First-principles data

According to HSE, Ca4SbS2Cl in I4/mmm (on the lattice of Ca4AsS2Cl) has a theoretical E_gap of 1.80 eV.